Simulation summary

- amorphous Ta66Ti34 oxide: r²SCAN (remark: a learned potential made the glass) static relative permittivity εr 23.6
- silicon boron oxynitride glass (B/(Si+B) = 0.41, N/(N+O) = 0.26): r²SCAN (remark: a learned potential made the glass) static relative permittivity εr 4.44
- amorphous As42Ge24Te34: r²SCAN (remark: a learned potential made the glass) static relative permittivity εr 21.4
- amorphous In92Zn8 oxide: r²SCAN (remark: a learned potential made the glass) static relative permittivity εr 15.3
- P0.3Si0.27Zn0.25Ba0.18O1.72 glass: r²SCAN (remark: a learned potential made the glass) static relative permittivity εr 7.57
- amorphous La47Hf30Al23 oxynitride with 50% N: r²SCAN (remark: a learned potential made the glass) static relative permittivity εr 21.2
- amorphous Ta40Nb30Ti23Si7 oxide: r²SCAN (remark: a learned potential made the glass) static relative permittivity εr 22.7
- Ge0.34Te0.45Se0.21 glass: r²SCAN (remark: a learned potential made the glass) static relative permittivity εr 19.0
- Si0.57La0.37Mg0.06O1.755 glass: r²SCAN (remark: a learned potential made the glass) static relative permittivity εr 11.3
- amorphous Si82Zr18 oxynitride with 31% N: r²SCAN (remark: a learned potential made the glass) static relative permittivity εr 7.83
- Ge0.2Te0.36Se0.44 glass: r²SCAN (remark: a learned potential made the glass) static relative permittivity εr 15.5
- amorphous Ge24Si10Se41Te25: r²SCAN (remark: a learned potential made the glass) static relative permittivity εr 12.3